Computed values

## (123) Cu5Al6 surface (Immm, No. 71)
r2SCAN results
remark: on (123), nearest to Al
r²SCAN barrier height Eb for dissociative chemisorption of gaseous N2: 1.18 eV
DFT-r2SCAN transition-state energy for bond cleavage in N2: 1.180 eV
r2SCAN dissociative adsorption energy of N2 (adjacent fragments): -0.65 eV

## (10-12) MgHfB4 surface (P6/mmm, No. 191)
r2SCAN results
remark: on (10−12), nearest to B
r²SCAN barrier height Eb for dissociative chemisorption of gaseous N2: 0.29 eV

## (10-10) Hf4SiN3 surface (P63/mmc, No. 194)
r2SCAN results
remark: on (10−10), next to Hf and Si
r²SCAN barrier height Eb for dissociative chemisorption of gaseous N2: 1.09 eV

## (0001) Ca2Rh3Si surface (R-3m, No. 166)
r2SCAN results
remark: on (0001), next to Ca and Rh
r²SCAN barrier height Eb for dissociative chemisorption of gaseous N2: 0.34 eV
N2 dissociation barrier relative to the adsorbed molecule at the r2SCAN level: 1.49 eV
DFT-r2SCAN transition-state energy for bond cleavage in N2: 0.34 eV

## (010) Nb5Ru surface (Cmmm, No. 65)
r2SCAN results
remark: on the Nb side of (010), with the saddle 1.62 eV below the gas
r²SCAN barrier height Eb for dissociative chemisorption of gaseous N2: 0.00 eV

## (10-10) DyFe2Al surface (P-3m1, No. 164)
r2SCAN results
remark: on (10−10), nearest to Fe
r²SCAN barrier height Eb for dissociative chemisorption of gaseous N2: 0.06 eV

## (110) La3ZnO surface (Imma, No. 74)
r2SCAN results
remark: on (110), with the saddle 2.22 eV below the gas
r²SCAN barrier height Eb for dissociative chemisorption of gaseous N2: 0.00 eV

## (11-23) Hf3O surface (R-3c, No. 167)
r2SCAN results
remark: on (11−23), with the saddle 3.61 eV below the gas
r²SCAN barrier height Eb for dissociative chemisorption of gaseous N2: 0.00 eV

## (0001) Y5Ir3 surface (P63/mcm, No. 193)
r2SCAN results
remark: on (0001), with the saddle 1.16 eV below the gas
r²SCAN barrier height Eb for dissociative chemisorption of gaseous N2: 0.00 eV